Ni4DyP2 (P42/mnm, #136)
functional: PBE
bulk modulus: 171 GPa

Sc3ZnB4 (P-6m2)
functional: r²SCAN
bulk modulus: 129 GPa

Ti3Ge (Pm-3m, #221)
functional: r²SCAN
bulk modulus: 132 GPa

Al7Ti2Sc (Cmmm, #65)
functional: r²SCAN
bulk modulus: 107 GPa